Simulation summary

r2SCAN+U run on Li7Fe2O9 (P1) finished: net magnetic moment = 0.0 μB/atom